Dy3GaS6 [Cmc21], T = 300 K; DFT-r2SCAN; median phonon MFP for thermal transport: 68 nm; median v_g (heat carriers): 2.3 km s⁻¹; median lifetime of the phonons responsible for heat conduction: 27 ps
HfIr3B4 [P63/m]; HSE06 with spin–orbit coupling; σ/τ at zero doping and T = 300 K: 140 ×10¹⁸ per Ω m s; σ/τ at zero doping and T = 600 K: 140 ×10¹⁸ per Ω m s; σ/τ at zero doping and T = 900 K: 130 ×10¹⁸ per Ω m s
InSbS4 [P2/m], CB electrons; r2SCAN with spin–orbit coupling (remark: The undoped crystal's own electrons and holes change the coefficient by 10 μV/K or more up to 10¹⁸ per cm³ at 600 K and up to 10¹⁹ at 900 K, and the second set's often at heavier doping and lower temperature too. Those values hang on the gap, and on giving electrons and holes the same relaxation time. r2SCAN usually makes a gap too narrow. HSE06 gives these bands a gap of 1.13 eV); peak thermoelectric power factor per relaxation time at 600 K for a thermopower magnitude of 100 μV/K or more: 15 ×10¹⁰ W/(m K² s)
FePdSbO6 [P-31c], T = 300 K; r2SCAN+U; ω at 50% κ_ph accumulation (100 nm grains): 109 1/cm; ω at 90% κ_ph accumulation (100 nm grains): 279 1/cm
Cu5Si [P-62m]; DFT-r2SCAN; Tc with μ* = 0.10: 0.17 K; Tc with μ* = 0.16: 0.00 K
NaGaSi2O6 [C2/c]; DFT-r2SCAN; mean on-site force constant Φ_ii of Na: 64 N/m; mean on-site force constant Φ_ii of Ga: 277 N/m; mean on-site force constant Φ_ii of Si: 743 N/m; mean on-site force constant Φ_ii of O: 341 N/m
SrCoRhO6 [P1]; r2SCAN+U and HSE06 (remark: signs depend on the cell's orientation); piezoelectric coefficient e21: -0.01 C/m²; piezoelectric coefficient e22: -0.12 C/m²; piezoelectric coefficient e23: -0.05 C/m²; piezoelectric coefficient e24: 0.01 C/m²; piezoelectric coefficient e25: 0.20 C/m²; piezoelectric coefficient e26: 0.08 C/m²
Sc3IrC4 [C2/m], holes; r2SCAN with spin–orbit coupling (remark: The undoped crystal's own electrons and holes change the coefficient by 10 μV/K or more up to 10²¹ per cm³ at 300 K, up to 10²¹ at 600 K and up to 10²¹ at 900 K, and the second set's often at heavier doping and lower temperature too. Those values hang on the overlap, and on giving electrons and holes the same relaxation time. r2SCAN can close a real gap); Seebeck coefficient at 900 K and a carrier concentration of 1e+18 cm⁻³: 18 uV/K; Seebeck coefficient at 900 K and a carrier concentration of 1e+19 cm⁻³: 19 uV/K; Seebeck coefficient at 900 K and a carrier concentration of 1e+20 cm⁻³: 21 uV/K; Seebeck coefficient at 900 K and a carrier concentration of 1e+21 cm⁻³: 37 uV/K
BaAg(SeO3)2 [C2/c]; r2SCAN and HSE06; high-frequency dielectric constant ε_∞: 3.59; ε_ion: 4.56; RI: 1.89; optical birefringence: 0.462; normal-incidence reflectance below the band gap: 0.095; electronic polarisability: 19.6 Å³ per formula unit
TiW7 [P4/mmm]; DFT-r2SCAN; relative change in cell parameter a (%) for a relative volume change of 1%: 0.33; percent change in lattice parameter c per 1% change in volume: 0.34
α-zinc metaphosphate [C2/c], T = 600 K; DFT-r2SCAN; 50% thermal conductivity accumulation frequency: 119 1/cm; 90% thermal conductivity accumulation frequency: 942 1/cm
Cs3Fe2S4 [Pnma]; r2SCAN+rVV10 and HSE06; wavenumber of the most intense infrared band: 276 1/cm; infrared intensity I_IR of the strongest IR-active phonon: 406 km/mol; IR intensity summed over all modes: 1484 km/mol; ω_LO,max: 366 1/cm
CuAu-ordered Ga2AsP [P-4m2], at 600 K; DFT-r2SCAN; third-order force as a percentage of the second-order force for classical thermal displacements: 22; percentage contribution of four-phonon processes to the scattering of heat-carrying phonons: 15; percentage contribution of tunneling to thermal conductivity: 0.00
caesium hydrogen selenate [P21/c], holes; r2SCAN with spin–orbit coupling (remark: The holes are so heavy that they may hop rather than move in bands, which the calculation assumes); highest power factor normalised by the relaxation time at room temperature: 3.4 ×10¹⁰ W/(m K² s); highest power factor normalised by the relaxation time at 600 K: 3.2 ×10¹⁰ W/(m K² s); highest power factor normalised by the relaxation time at 900 K: 2.8 ×10¹⁰ W/(m K² s)
CaAg2MgF6 [P21/c], holes; HSE06 with spin–orbit coupling (remark: The holes are so heavy that they may hop rather than move in bands, which the calculation assumes); highest power factor normalised by the relaxation time at room temperature: 4.3 ×10¹⁰ W/(m K² s); highest power factor normalised by the relaxation time at 600 K: 3.6 ×10¹⁰ W/(m K² s); highest power factor normalised by the relaxation time at 900 K: 3.4 ×10¹⁰ W/(m K² s)
MgCr5S8 [I-4m2]; DFT-r2SCAN; vibrational free energy at 50 K: 46 meV atom⁻¹; vibrational free energy at 100 K: 45 meV atom⁻¹; vibrational free energy at 200 K: 34 meV atom⁻¹; vibrational free energy at 298 K: 13 meV atom⁻¹; vibrational free energy at 600 K: -90 meV atom⁻¹; vibrational free energy at 1000 K: -285 meV atom⁻¹